## Sn<sub>2</sub>NiPd<sub>3</sub>Sb<sub>6</sub> [#148]
MACE-MPA-0 (machine-learned potential) results
Voigt–Reuss–Hill shear modulus: 20.31 GPa
E<sub>Hill</sub>: 56.07 GPa
elastic stiffness coefficient c<sub>11</sub>: 100.8 GPa
elastic stiffness coefficient c<sub>12</sub>: 63.48 GPa
elastic stiffness coefficient c<sub>13</sub>: 65.90 GPa
elastic stiffness coefficient c<sub>33</sub>: 113.9 GPa